SnBaO3 (Pm-3m, #221), cubic perovskite, [111] uniaxial-stress tensile loading, transverse and shear stresses relaxed by r²SCAN → interatomic distance of the most elongated Ba-O neighbor pair at 0% strain in tension 2.922 Å, interatomic distance of the most elongated Ba-O neighbor pair at 1% strain in tension 2.940 Å, interatomic distance of the most elongated Ba-O neighbor pair at 2.5% strain in tension 2.966 Å, interatomic distance of the most elongated Ba-O neighbor pair at 5% strain in tension 3.011 Å, interatomic distance of the most elongated Ba-O neighbor pair at 7.5% strain in tension 3.056 Å, interatomic distance of the most elongated Ba-O neighbor pair at 10% strain in tension 3.103 Å